## (100) SrCuSF surface (P4/nmm, #129), 5.8 Å thick film
PBEsol results
E_surf: 0.72 J/m2

## (110) Mg2Y3In surface (P4/mmm, #123), 10.6 Å thick film
HSE06 results
D(E) averaged from about 0.2 eV below to about 0.2 eV above EF: 0.944 states/eV per atom

## (110) Ta8Sn surface (I4/mmm, #139), 6.9 Å thick film
HSE12s results
remark: doubtful: it includes the strain energy of another functional's geometry
E_surf: 3.20 J/m2

## ZrNbPd12Sb2 (I4/mmm)
r2SCAN results
cell volume per atom: 16.0 Å³/atom

## CaNiO3 (I4/mcm, #140)
r2SCAN results
D(E) averaged from about 0.2 eV below to about 0.2 eV above EF: 0.684 states/eV per atom
maximum spin magnetic moment on a single atom: 0.359 μB

## InGeTe3 (P-31m, #162), freestanding sheet, 2 monolayers
SG4 results
effective mass of electrons: 0.08 m0

## TiAgCu4 (F-43m, #216), neutral Ag-on-Cu antisite defect, 24-atom host supercell
LDA results
D(E) averaged from about 0.4 eV below to about 0.4 eV above EF: 0.607 states/eV per atom

## Ca4PdN2 (Cmcm, #63)
r2SCAN results
unit-cell parameter a: 3.668 Å
unit cell dimension b: 12.09 Å
c-axis lattice parameter: 12.32 Å

## BaAg5Ga2 (Immm)
BEEF-vdW results
remark: doubtful: it includes the strain energy of another functional's geometry
ΔEf: -0.13 eV/atom

## TaMoCo4Pt2 (Amm2, #38), neutral Mo-on-Ta antisite defect, 32-atom host supercell
r2SCAN results
mean radial displacement of the defect's first coordination shell (positive outward): -0.019 Å
displacement d_max of the most displaced host atom: 0.027 Å

## NbSeSI2 (P-1, #2), freestanding sheet, 2 monolayers
mTASK results
computed Eg: 2.05 eV

## Ti3N (R-3c, #167), neutral Ti self-interstitial, 32-atom cell, Ti-rich growth conditions
rMS-RPBEl results
remark: doubtful: it includes the strain energy of another functional's geometry
E_form: 4.55 eV

## TiMnAl2 (P4/mmm, #123)
SOGGA results
D(E) averaged from about 0.2 eV below to about 0.2 eV above EF: 0.724 states/eV per atom
mean Fermi velocity ⟨vF⟩: 3.082 10⁵ m/s
spin polarization near the Fermi level: -13.06 %
maximum spin magnetic moment on a single atom: 2.560 μB

## Mo6PtAg (Pm-3), neutral Ag-on-Pt antisite, 32-atom cell, from the pure elements
PBEsol results
E_form: 1.95 eV

## (10-10) Y2Fe3Al surface (P6_3/mmc, #194), 4.5 Å thick film
HSE06 results
work function φ: 2.64 eV

## CrRh3 (I4/mmm), (100) surface, 3.7 Å film
TASK results
remark: doubtful
total magnetic moment per atom: 0.15 μB/atom